Computed values

Al at the Co position ($\mathrm{Al_{Co}}$) in Zr$_{4}$CoP (P4/mcc, #124) (substituted fraction x = 1/4) was studied in r²SCAN, where its near-Fermi-level density of states (DOS, window half-width ≈ 0.4 eV) equals 0.911 states/eV per atom.
Within r²SCAN+SOC, K$_{3}$WS$_{4}$ (001) (I$\bar{4}$3m, #217) (7.6 Å thick layer) (remark: doubtful) is found to have a near-Fermi-level density of states (DOS, window half-width ≈ 0.2 eV) of 0.712 states/eV per atom.
Within vdW-DF, ordered Ba$_{1.5}$Ca$_{0.5}$SrFeO$_{6}$ (P$\bar{4}$, #81) (remark: doubtful: it includes the strain energy of another functional's geometry) is found to have an enthalpy of mixing ΔH$_{mix}$ from the I4/m end members Ba$_{2}$SrFeO$_{6}$ and Ca$_{2}$SrFeO$_{6}$ of 22.30 meV/atom.
Ni$_{3}$In$_{4}$ (001) (C2/m, #12) (9.8 Å thick layer) was studied in PBEsol, where its near-Fermi-level density of states (DOS, window half-width ≈ 0.2 eV) equals 0.618 states/eV per atom.
Within HSE06, InSb$_{3}$Se$_{6}$ (010) (P2$_{1}$/m, #11) (4.1 Å thick layer) is found to have a calculated E$_{g}$^dir of 2.061 eV.
Within PET-OMat-S (machine-learned potential), a neutral Pd vacancy (site 7 of 7) in Pt3Pd13 (Amm2) (32-atom cell, Pt-rich) is found to have a ΔE$_{f}$ of 1.04 eV.
Within optPBE-vdW, Sc3RuPt2 (P4/mmm) (remark: doubtful: it includes the strain energy of another functional's geometry) is found to have a ΔH$_{f}$ of -1.09 eV/atom.
Within PBEsol, a neutral Ba-on-In antisite ($\mathrm{Ba_{In}}$) in BaInO$_{3}$ (Pm$\bar{3}$m, #221) (35-atom supercell, elemental reference states) is found to have a ΔE$_{f}$ of 0.78 eV.
Sn$_{4}$Ge$_{10}$SiC (P1, #1) was studied in r²SCAN, where its enthalpy of mixing ΔH$_{mix}$ from the Cm end members Sn$_{2}$Ge$_{5}$Si and Sn$_{2}$Ge$_{5}$C equals 10.14 meV/atom.
Within BEEF-vdW, a slab cut parallel to the (110) plane of ScAuAgGa (≈9 Å thick, Ag → Li substitution at the outermost Ag sites) is found to have a WF of 3.21 eV.
Zn at the In position ($\mathrm{Zn_{In}}$) (next to 3 As and 1 P) in ordered In$_{0.4}$Ga$_{0.6}$P$_{0.4}$As$_{0.6}$ (Cm, #8) (substituted fraction x = 1/6) was studied in HSE06, where its calculated largest energy gap near the Fermi level equals 0.892 eV and its calculated ε(lowest unoccupied) − ε(highest occupied) equals 0.000 eV.
Within PBEsol, Rh$_{4}$BiP$_{3}$S$_{4}$ (R3, #146) is found to have a strong optical absorption onset E$_{onset}$ at 10 μm⁻¹ of 1.437 eV, a reflectivity at 589 nm of 53.12 %, an index of refraction at 589 nm of 5.393, an Im(ñ) at 589 nm of 2.268, an index of refraction at 193 nm of 1.533 and an Im(ñ) at 193 nm of 1.994.